mBEEF run on HfPdNi intermetallic (space group I4mm), (110) surface, 6.9 Å film finished: calculated band gap = 0.0 eV
GGA-PBEsol run on Ga2SSe2 (space group Cm) (remark: doubtful: it relaxed to a cell whose proportions differ from the given one's by over 8%) finished: calculated band gap = 1.1 eV
r²SCAN run on CoPtNiAl intermetallic (space group R3m), (112̄0) surface, 4.0 Å film finished: calculated band gap = 0.0 eV
HSE run on Ag₈Ge (silver germanide), (100) surface slab, about 9 Å thick, with Au for the outermost Ag finished: calculated band gap = 0.0 eV
DSH run on ordered Sn₀.₅Si₁.₅S₃ (space group R3) finished: calculated band gap = 1.4 eV
LDA run on HfSe₂ (hafnium selenide) (space group R3̄m) finished: calculated band gap = 0.0 eV [experiment: HfSe2 (phase not stated): band gap = 1.13 eV (single crystal, 298 K, indirect, E perpendicular to c, optical transmission)]
HSE12s run on MgVO3 (space group Cmcm) finished: calculated band gap = 5.0 eV
HSE run on Hf₆CoPd₂ intermetallic (space group Amm2) finished: calculated band gap = 0.0 eV
HSE run on LuBiO₃ (lutetium bismuth oxide) (space group R3c) finished: calculated band gap = 4.4 eV
GGA-PBEsol run on Zr₂Sn intermetallic (space group Pnma), (001) surface, 9.1 Å film finished: calculated band gap = 0.0 eV
HSEsol run on ScZnSn intermetallic (space group Pnma), (100) surface, 13.3 Å film finished: calculated band gap = 0.0 eV
HSE run on PaO₂ (protactinium oxide) (space group Fm3̄m), (311) surface, 8.1 Å film finished: calculated band gap = 0.0 eV
HISS+SOC run on Na₄UO₅ (sodium uranium oxide) (space group I4/m) finished: calculated band gap = 4.8 eV
r²SCAN run on PdNiF₆ (palladium nickel fluoride) (space group R3̄), (101̄0) surface, 4.3 Å film finished: calculated band gap = 0.0 eV
r²SCAN+D3(BJ)-ATM run on Y₃ScAg₂ intermetallic (space group P4/mmm), (101) surface, 17.0 Å film finished: calculated band gap = 0.0 eV
HSEsol run on orthorhombic perovskite BiInO₃ (space group Pna2₁), (100) surface, 6.0 Å film finished: calculated band gap = 3.7 eV
HSE run on Cd4ZnS4Te (space group I-4m2) finished: calculated band gap = 1.3 eV
WC run on Pt₈PdAl₂ intermetallic (space group C2/m) finished: calculated band gap = 0.0 eV
GGA-PBEsol run on Cs₂PtF₆ (cesium platinum fluoride) (space group P3̄m1), (112̄0) surface, 9.3 Å film finished: calculated band gap = 2.1 eV
HSEsol run on MgSc2N (space group P63/mmc) finished: calculated band gap = 0.0 eV
HISS run on CdClI (space group P2₁/m), 2D form, 3 layers finished: calculated band gap = 4.1 eV
PBEsol+U run on A-type Tb₂O₃, (0001) surface, 5.8 Å film (remark: doubtful: the run may have ended in a false, metastable or unconverged electronic or spin state) finished: calculated band gap = 0.0 eV [experiment: bulk Tb2O3 (Ia-3): band gap = 3.8 eV]
r²SCAN+D3(BJ)-ATM run on SrRh₂Zn intermetallic (space group R3̄m), (112̄0) surface, 10.9 Å film finished: calculated band gap = 0.0 eV
HISS run on Hf₂NbTe₆ (hafnium niobium telluride) (space group C2/m), 2D form, 1 layer finished: calculated band gap = 0.0 eV
HSE12s run on SrSiO3 (space group Pna21), (010) surface, 5.6 Å film finished: calculated band gap = 5.2 eV
HISS run on Cs₂CuMnCl₆ (cesium copper manganese chloride) (space group I4/mmm), (100) surface, 3.6 Å film finished: calculated band gap = 2.9 eV
HSE run on SrPb₄Se₅ (strontium lead selenide) (space group Immm) finished: calculated band gap = 1.4 eV
HSEsol run on Ir2MnTe6 (space group C2/m), (010) surface, 7.9 Å film finished: calculated band gap = 0.0 eV
r²SCAN+D3(BJ) run on Se₃S₅ (space group P1) finished: calculated band gap = 1.7 eV
HSEsol run on RbHgBiBr6 (space group P312) finished: calculated band gap = 3.4 eV
AM05 run on Sc₂MnRh₃ intermetallic (space group P3̄m1), (101̄0) surface, 11.5 Å film finished: calculated band gap = 0.0 eV
LDA run on MgCuP (magnesium copper phosphide) (space group F4̄3m) finished: calculated band gap = 0.7 eV